First-principles data

With TASK, we obtain for interstitial B near the interface of amorphous SiO2 on amorphous InGaZnO4 (0.6 Å into the amorphous SiO2 from interface 2, bonded to 3 O at charge +3, bonded to 3 O at charge +1) (remark: one site in one model; one charge is only metastable; includes a wider rearrangement of the stack; the defect moves or rebonds away from this site; not converged with the cell's size; an unsure charge correction; the same calculation in HSE06 missed its lab check) an E<sub>t</sub> − E<sub>v</sub> (+3/+2), a-InGaZnO<sub>4</sub> of 4.05 eV and an E<sub>t</sub> − E<sub>v</sub> (+3/+1), a-InGaZnO<sub>4</sub> of 2.61 eV.

With r2SCAN meta-GGA, we obtain for defect complex of N_O and F near the interface of amorphous Al<sub>2</sub>O<sub>3</sub> on amorphous InGaZnO<sub>4</sub> (6.5 Å into the amorphous InGaZnO4 from interface 1) (remark: one site in one model; a metastable level in HSE06; the glass itself may hold the carrier; includes a wider rearrangement of the stack; an unsure charge correction; its depth differs with its charge; the same calculation in HSE06 missed its lab check) an E<sub>t</sub> − E<sub>v</sub> (+6/+5), a-InGaZnO<sub>4</sub> of 1.37 eV.